Calculated properties

| Crystal | Symmetry | Case | Method | Remark | Result | measured |
|---|---|---|---|---|---|---|
| CsAuMnTe₂ | Cmme, No. 67 | - | LMBJ | not the ground state | largest local magnetic moment (spin contribution) 4.221 Bohr magnetons | - |
| VS₂ | P6₃/mmc, No. 194 | at the lattice parameters of NbS₂ | LDA | - | largest local magnetic moment (spin contribution) 0.422 Bohr magnetons | - |
| Sr₂Mn₂OTe₂F₂ | I4/mmm, No. 139 | -1% axial strain in the [110] direction | EV93 | - | largest local magnetic moment (spin contribution) 4.224 Bohr magnetons | - |
| MnS₂ | R3̄m, No. 166 | (0001)-plane biaxial strain: +1.2% | r2SCAN+rVV10 | - | largest local magnetic moment (spin contribution) 3.155 Bohr magnetons; ΔE vs. the undeformed cell 2.810 meV atom⁻¹; average in-plane stress (tensile positive) 1.782 GPa | unstrained MnS2 (pyrite, Pa-3): ordered moment = 5 μB (for Mn) |